{"formula": "Ti5Nb3C2N6", "sg": "Pm", "case": "Sn substituting for Nb (next to 1 C and 5 N), 1 in 6", "xc": "HSE12s", "average DOS within approximately ±0.4 eV of the Fermi level [states/eV per atom]": 0.323}
{"formula": "rutile WO2", "xc": "r2SCAN", "average DOS within approximately ±0.4 eV of the Fermi level [states/eV per atom]": 0.278}